First-principles data

Q: What does PBEsol+SOC give for the (100) facet of Co2Ni8Zn (C2/m) (thickness t = 6.1 Å)?
A: The surface energy is 3.00 J/m².

Task: estimate the vdW-DF-cx result for the (001) facet of Au2Ag3 (C2/m) (thickness t = 4.5 Å) (remark: doubtful: it includes the strain energy of another functional's geometry).
Answer: surface energy 1.50 J/m²

Task: estimate the PET-MAD-S 1.6 (machine-learned potential) result for the (0001) facet of RhCu3Ga3 (P6_3/m) (thickness t = 10.3 Å).
Answer: surface energy 1.18 J/m²

Task: estimate the DFT (PBEsol) result for the (100) facet of sodium tetrathiotantalate (I-42m) (thickness t = 12.3 Å).
Answer: surface energy 0.35 J/m²

Q: What does r²SCAN+SOC give for the (10-10) facet of LaCuGa (P-62m) (thickness t = 6.1 Å) (remark: doubtful: it includes the strain energy of another functional's geometry)?
A: The surface energy is 1.14 J/m².

Task: estimate the DFT-LDA result for the (100) surface of NaAlSe2 (I4/mcm) (15.1 Å film) (remark: doubtful: it includes the strain energy of another functional's geometry).
Answer: surface energy 0.32 J/m²

Q: What does HSE06 hybrid DFT give for the (10-10) facet of ZrOsAs (P-62m) (thickness t = 22.7 Å) (remark: doubtful: it includes the strain energy of another functional's geometry)?
A: The surface energy is 2.25 J/m².

Task: estimate the HSE12 result for the (11-20) facet of ordered Zr0.5Ti0.5C (R-3m) (thickness t = 9.5 Å) (remark: doubtful: it includes the strain energy of another functional's geometry).
Answer: surface energy 3.59 J/m²

Q: What does DFT (PBEsol) give for the (100) facet of MgHfZn (P4/nmm) (thickness t = 6.4 Å)?
A: The surface energy is 1.48 J/m².

Task: estimate the DFT (PBEsol) result for the (010) surface of SrTlO2Br (P21/m) (4.4 Å film).
Answer: surface energy 0.37 J/m²

Q: What does PET-MAD-S 1.6 (machine-learned potential) give for the (100) facet of CrB-type LaGa (Cmcm) (thickness t = 6.7 Å)?
A: The surface energy is 1.05 J/m².

Task: estimate the SG4 result for the (001) facet of LaNiCu2 (P-1) (thickness t = 6.0 Å) (remark: doubtful: it includes the strain energy of another functional's geometry).
Answer: surface energy 1.42 J/m²

Task: estimate the SOGGA result for the (100) facet of ordered In0.6Ga0.4As0.6Sb0.4 (Imm2) (thickness t = 6.5 Å) (remark: doubtful: it includes the strain energy of another functional's geometry).
Answer: surface energy 0.55 J/m²

Task: estimate the HSE06 hybrid DFT result for the (100) facet of LaRuFeP2 (I-4m2) (thickness t = 3.9 Å) (remark: doubtful: it includes the strain energy of another functional's geometry).
Answer: surface energy 1.19 J/m²

Task: estimate the r²SCAN+D3(BJ) result for the (10-10) facet of ZrTa2 (P6_3/mmc) (thickness t = 4.8 Å).
Answer: surface energy 2.41 J/m²

Task: estimate the optB88-vdW result for the (11-20) facet of Ta2Nb2CN3 (P-3m1) (thickness t = 6.1 Å) (remark: doubtful: it includes the strain energy of another functional's geometry).
Answer: surface energy 2.75 J/m²

Q: What does HSE06 hybrid DFT give for the (10-11) facet of ThCd2 (P6/mmm) (thickness t = 10.6 Å) (remark: doubtful: it includes the strain energy of another functional's geometry)?
A: The surface energy is 0.94 J/m².

Q: What does PET-OMat-S (machine-learned potential) give for the (100) surface of Cd5Se2Te3 (Imm2) (4.5 Å film)?
A: The surface energy is 0.17 J/m².

Task: estimate the HSE06 hybrid DFT result for the (11-20) facet of SrCuBi (P-6m2) (thickness t = 4.5 Å) (remark: doubtful: it includes the strain energy of another functional's geometry).
Answer: surface energy 0.64 J/m²

Q: What does PET-OMat-S (machine-learned potential) give for the (001) facet of MgAgBi (P4/nmm) (thickness t = 6.9 Å)?
A: The surface energy is 0.19 J/m².

Task: estimate the HSE06 hybrid DFT result for the (100) surface of FePd2Ni5 (I4/mmm) (5.5 Å film) (remark: doubtful: it includes the strain energy of another functional's geometry).
Answer: surface energy 1.56 J/m²

Q: What does r2SCAN meta-GGA give for the (100) facet of Sc2Si3 (Fdd2) (thickness t = 6.7 Å)?
A: The surface energy is 1.12 J/m².

Q: What does HSE06 hybrid DFT give for the (100) surface of AlSnS2 (I4/mcm) (15.6 Å film) (remark: doubtful: it includes the strain energy of another functional's geometry)?
A: The surface energy is 0.05 J/m².

Task: estimate the PET-OMat-S (machine-learned potential) result for the (001) facet of PdGa (P2_13) (thickness t = 7.3 Å).
Answer: surface energy 1.02 J/m²

Task: estimate the DFT-LDA result for the (110) facet of YScIn2N4 (P4mm) (thickness t = 11.7 Å) (remark: doubtful: it includes the strain energy of another functional's geometry).
Answer: surface energy 1.09 J/m²

Task: estimate the r²SCAN+D3(BJ) result for the (001) facet of UTcC2 (Pnma) (thickness t = 11.0 Å).
Answer: surface energy 3.12 J/m²

Task: estimate the vdW-DF result for the (100) facet of Ba2InO3Cl (P4/nmm) (thickness t = 10.5 Å) (remark: doubtful: it includes the strain energy of another functional's geometry).
Answer: surface energy 0.77 J/m²

Q: What does DFT (PBEsol) give for the (010) facet of Pb4SnSe4Te (Cm) (thickness t = 8.7 Å)?
A: The surface energy is 0.35 J/m².

Q: What does BEEF-vdW give for the (110) facet of ordered SrPtGa0.5Al0.5 (Ibam) (thickness t = 11.4 Å) (remark: doubtful: it includes the strain energy of another functional's geometry)?
A: The surface energy is 0.80 J/m².

Task: estimate the WC result for the (101) facet of Y3Pd2Al (P4/mmm) (thickness t = 9.9 Å) (remark: doubtful: it includes the strain energy of another functional's geometry).
Answer: surface energy 1.60 J/m²

Q: What does WC give for the (0001) facet of Mg4Au2Sn (R-3m) (thickness t = 7.7 Å) (remark: doubtful: it includes the strain energy of another functional's geometry)?
A: The surface energy is 0.89 J/m².

Task: estimate the HSE06 hybrid DFT result for the (010) surface of Sr3PdP4 (Immm) (13.6 Å film) (remark: doubtful: it includes the strain energy of another functional's geometry).
Answer: surface energy 0.93 J/m²